Simulation summary

Crystal; Space group; Theory; Remark; Median energy of the optical transitions [eV]
BiLuC3N6; R3; HSE06+BSE; doubtful; 5.018